First-principles data

| formula | space group | case | method | remark | result |
|---|---|---|---|---|---|
| RhPdNiAl | F-43m | - | SevenNet-l3i5 (machine-learned potential) | - | V/N 13.6 Å^3/atom |
| SrCuMnTe3 (010) | P21/m | d_slab = 4.1 Å | r2SCAN+rVV10 | - | conduction band minimum below the vacuum level 4.96 eV |
| Mg4Cd4S4TeSe3 | I4/mmm | - | hybrid DFT (HSE06) | - | V/N 21.3 Å^3/atom |
| Sn5Se6 | C2/m | - | DFT (r2SCAN) | - | mean density of states in a window of roughly ±0.4 eV centred on EF 0.382 states/eV per atom |
| Pd8AgZn2 (100) | C2/m | d_slab = 19.6 Å | hybrid DFT (HSE06) | - | vacuum work function 4.66 eV |
| TaVFe | Imma | - | r2SCAN+rVV10 | - | mean density of states in a window of roughly ±0.4 eV centred on EF 1.046 states/eV per atom |
| Ba2TaRuO6 | P4/mmm | - | PBEsol+DMFT | - | largest long-lived d-shell local moment in the paramagnetic state 0.513 μB; maximum short-time (τ = 0) d-shell moment 1.354 μB |
| Cs2NaCrF6 | Fm-3m | neutral vacant cesium site, 40-atom supercell | DFT (r2SCAN) | - | calculated width of the largest electronic gap close to EF 3.340 eV; calculated ε(lowest unoccupied) − ε(highest occupied) 0.000 eV |
| Ir3Cu2 (0001) | R-3m | d_slab = 10.7 Å | HSE12s | - | calculated VBM–CBM gap 0.00 eV |
| Ge6SnSe8 | - | neutral tin on the selenium site (next to 2 Ge and 1 Sn) in a sheet, 30-atom supercell | DFT (PBEsol) | - | valence band maximum below the vacuum level 4.92 eV |
| TaCo6Al | P-6m2 | neutral Co vacancy (site 2 of 2), 24-atom cell | hybrid DFT (HSE06) | - | mean density of states in a window of roughly ±0.4 eV centred on EF 0.273 states/eV per atom; spin polarization near the Fermi level -12.77 %; total magnetization of the cell 25.14 μB; largest single-site spin moment (m_max) 1.881 μB |
| SbS2 | - | Se substituting for S (next to 1 Sb) in a sheet, 1 in 20 | DFT (PBEsol) | - | ΔE_sub 0.14 eV |
| AuCu4In | F-43m | lead atom occupying an indium lattice site, 1 out of 4 | AM05 | - | mean density of states in a window of roughly ±0.4 eV centred on EF 0.353 states/eV per atom |
| SnGe2SiTe5S3 | P1 | - | MACE-MPA-0+D3(BJ) (machine-learned potential) | - | V/N 29.3 Å^3/atom |
| AlGe9Si2 | P1 | close pair | DFT (r2SCAN) | - | lattice parameter a 7.927 Å; b-axis length 8.007 Å; unit cell dimension c 10.63 Å; d_min(Al–Al) 2.608 Å |
| Ti6CrIr5 | Cmmm | - | PET-OMat-S (machine-learned potential) | - | elastic Debye temperature θD 304.3 K |
| Y2Sc3InN6 | C2 | neutral Sc vacancy (site 2 of 3), 36-atom cell | PBEsol+SOC | doubtful: the moment doesn't fit the electron count, so bands are partly filled on this k-mesh | total magnetization of the cell 2.171 μB; largest single-site spin moment (m_max) 0.242 μB; largest orbital moment magnitude on any atom 0.002 μB |
| Au4Cu | I4/mmm | - | hybrid DFT (HSE06) | doubtful: it includes the strain energy of another functional's geometry | E_f -0.03 eV/atom |
| TiTaWRu (110) | P4mm | d_slab = 4.4 Å | DFT (r2SCAN) | - | vacuum work function 4.55 eV |
| InAgGa2S4 | I4/m | - | DFT (r2SCAN) | - | density 4.580 g/cc; average nearest-neighbor distance ⟨dNN⟩ 2.430 Å; average distance from In to its 6 nearest neighbors 3.080 Å; average distance from Ag to its 6 nearest neighbors 2.789 Å |
| Mn2Fe4Ni | R-3m | - | DFT (PBEsol) | - | V/N 10.1 Å^3/atom |
| Ti2Ir2NiCuGa2 | P-4m2 | neutral iridium on the copper site, 32-atom supercell, referenced to the pure elements | vdW-DF-cx | doubtful: it includes the strain energy of another functional's geometry | formation energy E_f -1.25 eV |
| YScO3 | Pnma | Nb substituting for Y, 12.5% Nb | TASK | - | total magnetization of the cell 2 μB; largest single-site spin moment (m_max) 1.553 μB |
| HfV3C4 | R-3m | - | MS-PBEl | - | mean density of states in a window of roughly ±0.4 eV centred on EF 0.448 states/eV per atom |
| Ga4AlPSb4 | R3m | - | DFT (PBEsol) | - | min. optical phonon freq. at Γ (imag. as negative) 33.99 cm-1 |
| LiCdPSe4 | I-4 | magnesium atom occupying a lithium lattice site, 1 out of 5 | DFT (r2SCAN) | - | calculated width of the largest electronic gap close to EF 1.987 eV; calculated ε(lowest unoccupied) − ε(highest occupied) 0.000 eV |
| CoCuAl5 | R3m | (11-20) surface, 7.0 Å film | optPBE-vdW | - | mean density of states in a window of roughly ±0.2 eV centred on EF 0.542 states/eV per atom; spin polarization near the Fermi level -16.82 %; largest single-site spin moment (m_max) 1.247 μB |
| Ca3Mg4Sc (110) | P4/mmm | d_slab = 10.7 Å | MS-B86bl | - | mean density of states in a window of roughly ±0.2 eV centred on EF 0.925 states/eV per atom |
| Na2CdSTe | P3m1 | - | DFT (r2SCAN) | - | CBM effective mass 0.16 m_0 |
| Hf4MoGe3 (100) | I4/mcm | d_slab = 10.4 Å | hybrid DFT (HSE06) | doubtful: it includes the strain energy of another functional's geometry | E_surf 2.19 J/m^2 |
| Ag2HgGeS2Te2 | Fmm2 | (110) surface, 12.0 Å film | DFT (PBEsol) | - | average nearest-neighbor distance ⟨dNN⟩ 2.437 Å; film thickness (nucleus to nucleus) 12.25 Å; shortest interatomic distance 2.210 Å |
| CoGa2Al6 (001) | Immm | d_slab = 12.4 Å | DFT (PBEsol) | - | E_surf 1.00 J/m^2 |